Relaxed structures from a DFT study of As on Si's site at the C core of the basal 90° Shockley partial in SiC (P63mc)

They can include metastable forms and reference structures, such as a clean host or a free molecule. Learned potentials proposed many of the starting structures, and made any amorphous part.

The defect in the dipole's cell (AsC448Si447, charge +1), relaxed in r2SCAN:
896
Lattice="19.5304 -20.1947 -1.4829 17.7455 20.1947 1.5496 0 0 12.3107" pbc="T T T"
C 7.011 -2.98 -0.086
Si 5.331 -2.257 -0.105
C 19.103 -17.97 -0.037
Si 20.898 -17.345 -0.037
C 20.983 -15.451 -0.012
C 15.689 -15.424 -0.016
Si 17.461 -14.801 -0.01
Si 22.772 -14.824 -0.005
C 17.499 -12.908 0.012
C 22.814 -12.921 0.022
Si 15.736 -12.276 0.014
Si 21.039 -12.285 0.02
Si 26.384 -12.308 0.045
C 10.429 -10.415 0.024
C 15.736 -10.397 0.033
C 21.052 -10.39 0.04
Si 13.963 -9.78 0.033
Si 19.271 -9.759 0.041
Si 24.617 -9.745 0.049
C 8.648 -7.951 0.005
Si 10.42 -7.359 0.037
C 31.812 -5.316 0.027
Si 6.933 -4.856 -0.034
Si 28.179 -4.573 0.036
C 33.736 -2.811 -0.009
C 28.169 -2.601 0.001
Si 31.967 -2.149 -0.024
C 26.399 -10.395 0.052
C 13.942 -7.901 0.052
C 19.251 -7.863 0.061
C 24.616 -7.83 0.065
C 29.973 -7.824 0.052
Si 15.697 -7.26 0.061
Si 21.022 -7.23 0.067
Si 26.399 -7.175 0.066
C 10.412 -5.508 0.062
C 15.645 -5.376 0.086
C 20.969 -5.339 0.089
C 26.384 -5.255 0.081
Si 12.14 -4.823 0.085
Si 17.394 -4.729 0.091
Si 22.738 -4.692 0.096
C 12.085 -2.935 0.133
C 17.278 -2.835 0.116
C 22.621 -2.799 0.126
Si 15.485 -2.222 0.125
Si 20.794 -2.187 0.12
Si 26.225 -2.074 0.133
C 20.576 -0.303 0.14
Si 18.772 0.322 0.13
Si 10.322 -2.416 0.153
C 15.256 -0.334 0.153
Si 13.433 0.273 0.196
Si 24.047 0.37 0.196
C 25.841 -0.219 0.301
C 9.896 -0.578 0.45
C 8.31 -0.56 1.097
C 29.621 -0.194 1.302
C 4.436 -2.876 1.446
Si 7.889 -2.401 1.439
Si 2.711 -2.216 1.449
C 2.931 -0.318 1.409
Si 4.754 0.289 1.36
Si 31.411 0.387 1.423
C 4.936 2.183 1.429
Si 6.757 2.778 1.413
Si 18.243 -17.332 1.505
C 23.656 -15.471 1.53
C 18.328 -15.441 1.526
Si 14.832 -14.777 1.527
Si 20.108 -14.811 1.531
C 14.857 -12.894 1.549
Si 7.766 -7.353 1.538
C 7.779 -5.495 1.521
C 30.999 -2.758 1.528
Si 34.669 -2.185 1.523
Si 29.208 -2.049 1.499
C 34.88 -0.291 1.486
Si 36.682 0.333 1.498
C 31.586 2.275 1.497
Si 33.359 2.882 1.51
Si 28.166 3.021 1.525
C 6.817 4.678 1.492
C 28.178 4.869 1.54
Si 8.612 5.305 1.537
Si 29.948 5.451 1.538
Si 10.43 10.442 1.543
C 15.799 12.31 1.53
C 21.099 12.283 1.533
Si 17.584 12.932 1.527
Si 22.871 12.885 1.534
Si 12.242 12.977 1.528
C 17.644 14.825 1.504
C 22.908 14.763 1.51
Si 14.099 15.486 1.502
Si 19.434 15.451 1.499
C 19.554 17.349 1.468
Si 17.809 17.995 1.468
C 20.151 -12.913 1.554
C 25.488 -12.944 1.577
Si 13.091 -12.272 1.55
Si 18.382 -12.282 1.555
Si 23.708 -12.292 1.567
C 13.088 -10.406 1.568
C 18.389 -10.394 1.575
C 23.725 -10.388 1.584
Si 11.313 -9.808 1.566
Si 16.613 -9.765 1.576
Si 21.941 -9.753 1.583
Si 27.29 -9.743 1.594
C 11.302 -7.945 1.577
C 16.589 -7.875 1.596
C 21.928 -7.85 1.602
C 27.296 -7.818 1.602
Si 13.055 -7.301 1.592
Si 18.352 -7.243 1.603
Si 23.706 -7.208 1.607
Si 29.079 -7.168 1.59
C 13.02 -5.425 1.62
C 18.296 -5.355 1.626
C 23.665 -5.31 1.628
C 29.092 -5.235 1.577
Si 9.543 -4.922 1.602
Si 14.754 -4.756 1.629
Si 20.055 -4.714 1.632
Si 30.924 -4.658 1.563
Si 25.445 -4.644 1.631
C 10.522 2.069 1.62
C 21.249 2.23 1.647
C 26.43 2.39 1.638
Si 12.334 2.778 1.645
Si 17.705 2.838 1.641
Si 22.988 2.877 1.646
C 12.238 4.673 1.604
C 17.615 4.726 1.612
C 22.921 4.761 1.611
Si 14.03 5.336 1.603
Si 19.382 5.366 1.608
Si 24.664 5.431 1.596
C 8.636 7.223 1.555
C 13.992 7.24 1.579
C 19.339 7.258 1.584
C 24.642 7.301 1.578
C 29.954 7.32 1.558
Si 12.207 7.87 1.567
Si 17.56 7.881 1.579
Si 22.869 7.894 1.579
Si 28.18 7.921 1.562
C 12.206 9.779 1.551
C 17.55 9.771 1.557
C 22.856 9.767 1.562
Si 15.777 10.409 1.551
Si 21.089 10.396 1.556
Si 26.397 10.379 1.566
C 9.558 -3.088 1.666
C 14.654 -2.861 1.662
C 19.934 -2.821 1.656
C 25.351 -2.745 1.669
Si 12.873 -2.269 1.681
Si 18.128 -2.203 1.656
Si 23.487 -2.156 1.67
C 17.92 -0.316 1.671
C 23.219 -0.278 1.722
Si 16.11 0.307 1.683
Si 21.419 0.339 1.683
C 15.939 2.201 1.65
C 12.581 -0.38 1.764
Si 10.718 0.15 1.89
Si 26.623 0.545 1.883
Si 7.481 0.172 2.74
Si 28.832 0.549 2.805
C 5.617 -0.361 2.873
C 19.103 -17.97 3.041
Si 20.898 -17.345 3.041
Si 6.934 -4.856 3.045
C 7.011 -2.979 2.993
Si 5.33 -2.261 2.974
C 32.237 -0.262 2.976
Si 2.07 0.32 2.957
Si 34.035 0.35 3.02
C 7.635 2.092 2.969
C 2.241 2.213 2.98
C 34.205 2.239 3.046
C 29.008 2.395 3.042
Si 4.048 2.829 2.975
Si 30.767 2.944 3.043
Si 5.922 5.338 3.034
C 14.975 14.841 3.044
C 20.288 14.807 3.044
Si 22.069 15.419 3.04
Si 16.778 15.466 3.039
C 16.895 17.363 3.013
C 20.983 -15.451 3.066
C 15.689 -15.424 3.062
Si 17.461 -14.801 3.068
Si 22.772 -14.824 3.074
C 17.499 -12.908 3.09
C 22.814 -12.921 3.1
Si 15.736 -12.276 3.091
Si 21.039 -12.285 3.098
Si 26.384 -12.308 3.124
C 10.429 -10.415 3.101
C 15.736 -10.397 3.111
C 21.052 -10.39 3.118
C 26.399 -10.395 3.13
Si 13.963 -9.78 3.111
Si 19.271 -9.759 3.118
Si 24.617 -9.745 3.127
C 8.648 -7.951 3.083
C 13.942 -7.901 3.129
C 19.251 -7.863 3.139
C 24.616 -7.83 3.143
C 29.973 -7.824 3.129
Si 10.421 -7.36 3.115
Si 15.697 -7.261 3.138
Si 21.022 -7.23 3.144
Si 26.399 -7.175 3.144
C 10.413 -5.508 3.139
C 31.812 -5.316 3.104
Si 28.179 -4.573 3.114
C 33.736 -2.811 3.068
C 28.169 -2.601 3.079
Si 31.967 -2.149 3.053
As 9.537 2.691 3.147
C 9.527 4.667 3.119
C 14.937 4.71 3.149
C 25.545 4.832 3.136
C 30.812 4.817 3.071
Si 11.347 5.314 3.134
Si 16.715 5.355 3.145
Si 22.032 5.382 3.146
Si 27.3 5.466 3.09
C 11.31 7.223 3.111
C 16.671 7.252 3.121
C 21.995 7.268 3.122
C 27.295 7.327 3.1
Si 9.53 7.873 3.095
Si 14.887 7.876 3.115
Si 20.22 7.884 3.119
Si 25.52 7.912 3.112
C 9.536 9.789 3.083
C 14.882 9.773 3.093
C 20.207 9.768 3.098
C 25.511 9.773 3.106
Si 13.106 10.42 3.087
Si 18.438 10.404 3.092
Si 23.737 10.385 3.098
C 13.126 12.329 3.069
C 18.457 12.3 3.069
C 23.739 12.259 3.079
Si 14.92 12.946 3.065
Si 20.233 12.917 3.068
C 15.645 -5.376 3.164
C 20.969 -5.339 3.166
C 26.384 -5.255 3.159
Si 12.141 -4.824 3.163
Si 17.394 -4.729 3.169
Si 22.738 -4.692 3.174
C 12.085 -2.935 3.211
C 17.278 -2.835 3.194
C 22.621 -2.799 3.204
Si 10.323 -2.417 3.233
Si 15.485 -2.222 3.203
Si 20.794 -2.187 3.198
Si 26.225 -2.074 3.21
C 15.256 -0.334 3.231
C 20.576 -0.303 3.218
Si 18.772 0.322 3.208
C 13.248 2.169 3.2
C 18.606 2.215 3.184
C 23.867 2.261 3.191
Si 15.03 2.819 3.185
Si 20.359 2.851 3.181
Si 25.57 2.971 3.175
C 20.276 4.738 3.152
Si 13.434 0.273 3.277
Si 24.047 0.37 3.274
C 25.841 -0.219 3.379
C 9.898 -0.57 3.531
C 8.312 -0.558 4.177
C 29.621 -0.194 4.379
Si 4.754 0.289 4.444
C 4.436 -2.876 4.525
Si 7.89 -2.398 4.52
Si 2.711 -2.216 4.527
C 2.931 -0.318 4.487
Si 31.411 0.387 4.501
C 4.933 2.183 4.507
Si 6.751 2.776 4.54
C 19.554 17.349 4.545
Si 17.809 17.995 4.546
C 18.007 19.892 4.519
Si 18.243 -17.332 4.582
C 23.655 -15.471 4.608
C 18.328 -15.441 4.603
Si 14.832 -14.777 4.604
Si 20.108 -14.811 4.608
C 14.857 -12.894 4.627
C 20.151 -12.913 4.632
Si 13.091 -12.272 4.628
Si 18.382 -12.282 4.633
Si 23.709 -12.291 4.645
C 13.088 -10.406 4.645
Si 11.313 -9.808 4.643
Si 7.766 -7.353 4.615
C 7.78 -5.494 4.598
Si 30.924 -4.658 4.64
C 30.999 -2.758 4.606
Si 34.669 -2.185 4.601
Si 29.208 -2.049 4.577
C 34.88 -0.291 4.564
Si 36.682 0.333 4.576
C 31.586 2.275 4.574
Si 33.359 2.882 4.587
Si 28.166 3.021 4.602
C 6.817 4.678 4.572
C 28.178 4.869 4.618
Si 29.948 5.451 4.616
C 8.635 7.222 4.633
C 29.954 7.32 4.636
Si 28.18 7.921 4.64
C 12.206 9.779 4.628
C 17.55 9.771 4.635
C 22.856 9.767 4.64
Si 10.43 10.442 4.622
Si 15.777 10.409 4.629
Si 21.089 10.396 4.634
Si 26.397 10.379 4.643
C 15.799 12.31 4.607
C 21.099 12.284 4.611
Si 17.584 12.932 4.604
Si 22.871 12.885 4.612
Si 12.242 12.977 4.606
C 17.644 14.825 4.582
C 22.908 14.764 4.588
Si 14.099 15.486 4.58
Si 19.434 15.451 4.577
C 25.487 -12.944 4.655
C 18.389 -10.394 4.653
C 23.725 -10.388 4.661
Si 16.613 -9.765 4.654
Si 21.941 -9.753 4.661
Si 27.29 -9.743 4.673
C 11.302 -7.945 4.654
C 16.589 -7.875 4.674
C 21.928 -7.85 4.68
C 27.296 -7.818 4.679
Si 13.055 -7.301 4.67
Si 18.352 -7.243 4.681
Si 23.706 -7.208 4.685
Si 29.079 -7.168 4.667
C 13.02 -5.425 4.697
C 18.296 -5.355 4.704
C 23.665 -5.31 4.706
C 29.092 -5.235 4.654
Si 9.543 -4.922 4.679
Si 14.755 -4.756 4.707
Si 20.055 -4.714 4.71
Si 25.445 -4.644 4.709
C 9.558 -3.087 4.744
C 14.654 -2.861 4.74
C 19.935 -2.821 4.734
C 25.351 -2.745 4.747
Si 18.128 -2.203 4.734
Si 23.487 -2.156 4.747
C 17.921 -0.316 4.748
C 15.939 2.201 4.729
C 21.249 2.23 4.725
C 26.43 2.39 4.716
Si 12.336 2.779 4.73
Si 17.705 2.838 4.719
Si 22.988 2.877 4.724
C 12.239 4.674 4.684
C 17.615 4.726 4.69
C 22.921 4.761 4.689
Si 8.611 5.305 4.662
Si 14.03 5.337 4.683
Si 19.382 5.366 4.686
Si 24.664 5.431 4.674
C 13.992 7.241 4.657
C 19.339 7.258 4.661
C 24.642 7.301 4.655
Si 12.207 7.871 4.651
Si 17.56 7.881 4.657
Si 22.869 7.894 4.657
Si 12.873 -2.269 4.76
C 12.58 -0.38 4.844
C 23.219 -0.278 4.799
Si 16.11 0.307 4.761
Si 21.419 0.338 4.761
C 10.531 2.075 4.77
Si 10.715 0.152 4.982
Si 26.623 0.545 4.961
Si 7.487 0.201 5.826
Si 28.832 0.549 5.883
C 5.62 -0.36 5.952
Si 2.07 0.32 6.035
C 7.684 2.105 6.045
C 19.103 -17.97 6.119
Si 20.897 -17.345 6.119
C 20.983 -15.451 6.143
C 15.689 -15.424 6.139
Si 17.461 -14.801 6.145
Si 6.934 -4.856 6.123
C 7.011 -2.98 6.071
C 33.736 -2.811 6.146
Si 5.331 -2.257 6.052
Si 31.967 -2.149 6.131
C 32.237 -0.262 6.053
Si 34.035 0.35 6.098
C 2.239 2.213 6.058
C 34.205 2.239 6.124
C 29.008 2.395 6.119
Si 4.047 2.828 6.057
Si 30.767 2.944 6.121
C 30.812 4.817 6.149
Si 5.922 5.338 6.117
C 13.126 12.329 6.147
C 18.457 12.3 6.147
Si 14.92 12.946 6.143
Si 20.233 12.918 6.145
C 14.975 14.841 6.122
C 20.288 14.807 6.121
Si 22.069 15.419 6.118
Si 16.778 15.466 6.117
C 16.895 17.363 6.091
Si 22.771 -14.824 6.152
C 17.499 -12.908 6.168
C 22.814 -12.92 6.178
Si 15.736 -12.276 6.169
Si 21.039 -12.285 6.176
Si 26.387 -12.309 6.202
C 10.429 -10.415 6.179
C 15.736 -10.397 6.188
C 21.052 -10.39 6.195
C 26.399 -10.395 6.207
Si 13.963 -9.78 6.188
Si 19.271 -9.759 6.196
Si 24.618 -9.745 6.205
C 8.648 -7.951 6.16
C 13.942 -7.901 6.207
C 19.251 -7.863 6.216
C 24.616 -7.83 6.221
C 29.973 -7.824 6.207
Si 10.42 -7.359 6.193
Si 15.697 -7.26 6.216
Si 21.022 -7.23 6.222
Si 26.399 -7.175 6.222
C 10.412 -5.508 6.217
C 15.645 -5.376 6.242
C 20.968 -5.339 6.244
C 26.384 -5.255 6.236
C 31.812 -5.316 6.182
Si 12.141 -4.824 6.241
Si 17.394 -4.729 6.247
Si 28.179 -4.573 6.191
C 28.169 -2.601 6.156
Si 9.531 2.699 6.247
C 9.527 4.627 6.198
C 14.937 4.71 6.228
C 20.276 4.738 6.229
C 25.545 4.832 6.214
Si 11.323 5.302 6.215
Si 16.714 5.355 6.224
Si 22.032 5.382 6.223
Si 27.3 5.466 6.168
C 11.31 7.221 6.189
C 16.671 7.252 6.199
C 21.995 7.268 6.2
C 27.295 7.327 6.177
Si 9.532 7.872 6.176
Si 14.887 7.876 6.194
Si 20.22 7.884 6.197
Si 25.52 7.912 6.19
C 9.536 9.79 6.161
C 14.882 9.773 6.171
C 20.207 9.768 6.176
C 25.511 9.773 6.183
Si 13.106 10.42 6.165
Si 18.438 10.404 6.17
Si 23.737 10.385 6.176
C 23.739 12.259 6.157
Si 22.738 -4.692 6.251
C 12.085 -2.936 6.289
C 17.278 -2.835 6.272
C 22.621 -2.799 6.282
Si 10.323 -2.418 6.314
Si 15.485 -2.222 6.282
Si 20.794 -2.187 6.276
Si 26.225 -2.074 6.288
C 15.256 -0.334 6.309
C 20.576 -0.303 6.295
Si 18.772 0.322 6.286
C 13.247 2.169 6.28
C 18.606 2.215 6.262
C 23.867 2.261 6.269
Si 15.027 2.819 6.264
Si 20.359 2.851 6.258
Si 25.57 2.971 6.253
Si 13.434 0.274 6.357
Si 24.047 0.37 6.352
C 25.841 -0.219 6.457
C 9.898 -0.578 6.61
C 8.312 -0.56 7.253
C 29.621 -0.194 7.457
Si 4.756 0.291 7.52
C 4.437 -2.876 7.602
Si 7.889 -2.396 7.597
Si 2.711 -2.215 7.604
C 2.931 -0.318 7.565
C 34.88 -0.291 7.642
Si 31.411 0.387 7.579
C 4.937 2.184 7.584
Si 6.77 2.77 7.598
C 6.819 4.677 7.649
C 19.554 17.349 7.623
Si 17.809 17.995 7.624
C 18.007 19.892 7.597
Si 18.243 -17.332 7.66
C 23.655 -15.471 7.685
C 18.328 -15.441 7.681
Si 14.832 -14.777 7.682
Si 20.108 -14.811 7.686
C 14.857 -12.894 7.704
C 20.151 -12.913 7.71
C 25.487 -12.944 7.732
Si 13.091 -12.272 7.706
Si 18.382 -12.282 7.711
Si 23.71 -12.292 7.722
C 13.088 -10.406 7.723
C 18.389 -10.394 7.731
C 23.725 -10.388 7.739
Si 11.313 -9.808 7.721
Si 16.613 -9.765 7.731
Si 21.941 -9.753 7.739
Si 27.29 -9.743 7.75
C 11.302 -7.945 7.732
Si 7.766 -7.353 7.693
Si 13.055 -7.301 7.748
Si 29.079 -7.168 7.745
C 7.779 -5.495 7.676
C 29.092 -5.235 7.732
Si 30.924 -4.658 7.718
C 30.999 -2.758 7.684
Si 34.669 -2.185 7.679
Si 29.208 -2.049 7.655
Si 36.682 0.333 7.653
C 31.586 2.275 7.652
Si 33.359 2.882 7.665
Si 28.166 3.021 7.68
C 28.178 4.869 7.696
Si 8.622 5.293 7.721
Si 29.948 5.451 7.693
C 8.636 7.221 7.711
C 13.992 7.24 7.734
C 19.339 7.258 7.739
C 24.642 7.301 7.733
C 29.954 7.32 7.714
Si 12.206 7.868 7.726
Si 17.56 7.881 7.734
Si 22.869 7.894 7.735
Si 28.18 7.921 7.718
C 12.206 9.779 7.706
C 17.55 9.771 7.712
C 22.856 9.767 7.718
Si 10.43 10.442 7.7
Si 15.777 10.409 7.706
Si 21.089 10.396 7.711
Si 26.397 10.379 7.721
C 15.799 12.31 7.685
C 21.099 12.284 7.689
Si 17.584 12.932 7.682
Si 22.871 12.885 7.69
Si 12.242 12.977 7.683
C 17.644 14.825 7.66
C 22.908 14.763 7.666
Si 14.099 15.486 7.657
Si 19.434 15.451 7.655
C 16.589 -7.875 7.752
C 21.928 -7.85 7.758
C 27.296 -7.817 7.757
Si 18.352 -7.243 7.758
Si 23.706 -7.208 7.763
C 13.02 -5.425 7.775
C 18.296 -5.355 7.781
C 23.665 -5.31 7.783
Si 9.542 -4.922 7.758
Si 14.754 -4.755 7.785
Si 20.055 -4.714 7.787
Si 25.445 -4.644 7.787
C 9.557 -3.089 7.823
C 14.653 -2.86 7.818
C 19.935 -2.821 7.812
C 25.351 -2.745 7.824
Si 12.871 -2.265 7.838
Si 18.128 -2.202 7.812
Si 23.487 -2.156 7.825
C 17.921 -0.316 7.826
Si 16.11 0.307 7.839
Si 21.419 0.338 7.838
C 10.511 2.083 7.805
C 15.939 2.201 7.807
C 21.249 2.23 7.802
C 26.43 2.39 7.794
Si 12.307 2.771 7.806
Si 17.704 2.838 7.797
Si 22.988 2.877 7.801
C 12.237 4.672 7.76
C 17.615 4.726 7.767
C 22.921 4.761 7.766
Si 14.024 5.334 7.76
Si 19.381 5.366 7.763
Si 24.664 5.431 7.751
C 12.578 -0.378 7.92
C 23.219 -0.278 7.877
Si 10.708 0.18 8.05
Si 26.623 0.545 8.039
Si 7.49 0.203 8.902
C 5.62 -0.36 9.029
Si 28.832 0.549 8.961
C 7.011 -2.98 9.148
Si 5.331 -2.256 9.129
C 32.237 -0.262 9.131
Si 2.071 0.32 9.112
C 7.685 2.104 9.121
C 2.24 2.213 9.135
Si 4.05 2.827 9.131
C 19.103 -17.97 9.196
Si 20.898 -17.345 9.196
C 20.983 -15.451 9.221
C 15.689 -15.424 9.217
Si 17.461 -14.801 9.223
Si 22.772 -14.825 9.227
C 17.499 -12.908 9.245
Si 15.736 -12.276 9.247
C 8.648 -7.952 9.238
Si 6.934 -4.856 9.2
C 33.736 -2.811 9.224
C 28.169 -2.601 9.234
Si 31.967 -2.149 9.209
Si 34.035 0.349 9.176
C 34.205 2.239 9.202
C 29.008 2.395 9.197
Si 30.767 2.944 9.199
C 30.812 4.817 9.227
Si 5.925 5.337 9.189
Si 27.3 5.466 9.246
C 9.536 9.79 9.238
C 14.882 9.773 9.249
Si 13.106 10.419 9.242
Si 18.438 10.404 9.247
C 13.126 12.329 9.225
C 18.457 12.3 9.225
C 23.739 12.259 9.234
Si 14.92 12.946 9.22
Si 20.233 12.918 9.223
C 14.975 14.841 9.2
C 20.288 14.807 9.199
Si 22.069 15.42 9.196
Si 16.778 15.466 9.195
C 16.895 17.363 9.168
C 22.814 -12.921 9.255
Si 21.039 -12.285 9.253
Si 26.387 -12.309 9.278
C 10.429 -10.415 9.257
C 15.736 -10.397 9.266
C 21.052 -10.39 9.273
C 26.399 -10.395 9.285
Si 13.963 -9.78 9.266
Si 19.272 -9.759 9.274
Si 24.618 -9.745 9.282
C 13.942 -7.901 9.285
C 19.251 -7.863 9.294
C 24.616 -7.83 9.298
C 29.973 -7.824 9.285
Si 10.421 -7.359 9.271
Si 15.697 -7.26 9.294
Si 21.022 -7.23 9.3
Si 26.399 -7.175 9.3
C 10.413 -5.509 9.295
C 15.645 -5.375 9.319
C 20.969 -5.339 9.322
C 26.384 -5.255 9.314
C 31.812 -5.316 9.26
Si 12.14 -4.823 9.318
Si 17.394 -4.729 9.325
Si 22.738 -4.692 9.329
Si 28.179 -4.573 9.269
C 17.278 -2.835 9.349
C 18.605 2.215 9.339
C 23.867 2.261 9.347
Si 9.541 2.693 9.294
Si 15.023 2.819 9.34
Si 20.359 2.851 9.336
Si 25.57 2.971 9.331
C 9.528 4.626 9.273
C 14.936 4.71 9.305
C 20.276 4.738 9.307
C 25.545 4.832 9.291
Si 11.321 5.3 9.289
Si 16.712 5.355 9.301
Si 22.031 5.382 9.301
C 11.31 7.221 9.266
C 16.671 7.252 9.276
C 21.995 7.268 9.277
C 27.295 7.327 9.255
Si 9.531 7.87 9.25
Si 14.887 7.875 9.27
Si 20.22 7.884 9.274
Si 25.52 7.912 9.268
C 20.207 9.768 9.254
C 25.511 9.773 9.261
Si 23.737 10.385 9.254
C 12.084 -2.935 9.366
C 22.621 -2.799 9.359
Si 10.322 -2.413 9.389
Si 15.484 -2.221 9.359
Si 20.794 -2.187 9.354
Si 26.225 -2.074 9.366
C 15.256 -0.334 9.386
C 20.576 -0.303 9.373
Si 13.432 0.276 9.431
Si 18.772 0.322 9.363
Si 24.047 0.37 9.429
C 13.246 2.17 9.355
C 25.841 -0.219 9.535
C 9.897 -0.576 9.685
C 8.31 -0.559 10.332
C 29.621 -0.194 10.535
C 2.931 -0.318 10.642
Si 4.756 0.291 10.595
Si 18.243 -17.332 10.738
C 4.437 -2.876 10.679
Si 7.889 -2.396 10.673
Si 2.711 -2.215 10.682
Si 29.208 -2.049 10.732
C 34.88 -0.291 10.72
Si 36.682 0.333 10.731
Si 31.411 0.387 10.656
C 4.937 2.184 10.661
C 31.586 2.275 10.73
Si 6.771 2.77 10.664
Si 33.359 2.882 10.743
C 6.818 4.677 10.725
C 17.644 14.825 10.738
C 22.908 14.763 10.743
Si 14.099 15.486 10.735
Si 19.434 15.451 10.733
C 19.554 17.349 10.701
Si 17.809 17.995 10.701
C 18.007 19.892 10.674
C 23.655 -15.471 10.763
C 18.328 -15.441 10.759
Si 14.832 -14.777 10.76
Si 20.108 -14.811 10.764
C 14.857 -12.894 10.782
C 20.151 -12.913 10.787
C 25.487 -12.943 10.809
Si 13.091 -12.272 10.784
Si 18.382 -12.282 10.788
Si 23.709 -12.291 10.8
C 13.088 -10.406 10.801
C 18.389 -10.394 10.808
C 23.725 -10.388 10.817
Si 11.313 -9.808 10.799
Si 16.613 -9.765 10.809
Si 21.941 -9.753 10.816
Si 27.29 -9.743 10.827
C 11.302 -7.945 10.81
C 16.589 -7.875 10.83
C 21.928 -7.85 10.835
C 27.296 -7.818 10.835
Si 7.766 -7.353 10.771
Si 13.055 -7.3 10.825
Si 18.352 -7.243 10.836
Si 23.706 -7.208 10.84
Si 29.079 -7.168 10.822
C 7.779 -5.495 10.753
C 29.092 -5.235 10.81
Si 9.542 -4.921 10.834
Si 30.924 -4.658 10.796
C 30.999 -2.758 10.761
Si 34.669 -2.185 10.756
Si 28.166 3.021 10.758
C 12.237 4.672 10.837
C 17.615 4.726 10.845
C 22.921 4.761 10.844
C 28.178 4.869 10.773
Si 8.622 5.293 10.788
Si 14.024 5.334 10.836
Si 19.381 5.366 10.841
Si 24.664 5.431 10.829
Si 29.948 5.451 10.771
C 8.636 7.221 10.788
C 13.992 7.24 10.812
C 19.339 7.258 10.817
C 24.642 7.301 10.811
C 29.954 7.32 10.791
Si 12.206 7.868 10.802
Si 17.56 7.881 10.812
Si 22.869 7.894 10.812
Si 28.18 7.921 10.795
C 12.206 9.779 10.784
C 17.55 9.771 10.79
C 22.856 9.767 10.795
Si 10.43 10.442 10.776
Si 15.777 10.409 10.784
Si 21.089 10.396 10.789
Si 26.397 10.379 10.799
C 15.799 12.31 10.763
C 21.099 12.284 10.766
Si 17.584 12.932 10.76
Si 22.871 12.885 10.768
Si 12.242 12.977 10.761
C 13.02 -5.425 10.853
C 18.296 -5.355 10.859
C 23.665 -5.31 10.861
Si 14.754 -4.755 10.862
Si 20.055 -4.714 10.865
Si 25.445 -4.644 10.864
C 9.557 -3.089 10.899
C 14.653 -2.86 10.895
C 19.934 -2.821 10.889
C 25.351 -2.745 10.902
Si 12.871 -2.265 10.914
Si 18.128 -2.202 10.889
Si 23.487 -2.156 10.903
C 17.921 -0.316 10.904
Si 16.11 0.307 10.916
Si 21.419 0.338 10.916
C 10.512 2.082 10.88
C 15.938 2.201 10.884
C 21.249 2.23 10.88
C 26.43 2.39 10.872
Si 12.307 2.771 10.878
Si 17.704 2.837 10.874
Si 22.988 2.877 10.879
C 12.578 -0.378 10.997
C 23.219 -0.278 10.955
Si 10.709 0.179 11.122
Si 26.623 0.545 11.116
Si 7.488 0.201 11.975
Si 28.832 0.549 12.038
C 5.62 -0.36 12.106
C 32.237 -0.262 12.209
Si 2.07 0.32 12.189
C 7.683 2.105 12.197
C 2.24 2.213 12.213
Si 4.049 2.828 12.205
C 16.895 17.363 12.246
Si 34.035 0.35 12.253
C 34.205 2.239 12.279
C 29.008 2.395 12.275
Si 9.53 2.7 12.342
Si 30.767 2.944 12.276
C 9.527 4.627 12.349
C 30.812 4.817 12.304
Si 5.923 5.339 12.261
Si 27.3 5.466 12.323
C 11.31 7.221 12.344
C 27.295 7.327 12.333
Si 9.532 7.872 12.325
Si 14.887 7.875 12.347
Si 25.52 7.912 12.345
C 9.536 9.79 12.316
C 14.882 9.773 12.326
C 20.207 9.768 12.331
C 25.511 9.773 12.339
Si 13.106 10.419 12.319
Si 18.438 10.404 12.325
Si 23.737 10.385 12.331
C 13.126 12.329 12.302
C 18.457 12.3 12.302
C 23.739 12.259 12.312
Si 14.92 12.946 12.298
Si 20.233 12.918 12.301
C 14.975 14.841 12.277
C 20.288 14.807 12.277
Si 22.069 15.42 12.273
Si 16.778 15.466 12.272
C 13.246 2.168 12.431
C 18.606 2.215 12.417
C 23.867 2.261 12.424
Si 15.026 2.819 12.416
Si 20.359 2.851 12.414
Si 25.57 2.971 12.408
C 14.936 4.709 12.382
C 20.276 4.738 12.384
C 25.545 4.832 12.369
Si 11.323 5.302 12.362
Si 16.713 5.355 12.378
Si 22.031 5.382 12.379
C 16.671 7.252 12.354
C 21.995 7.268 12.355
Si 20.22 7.884 12.352
C 18.007 19.892 13.752
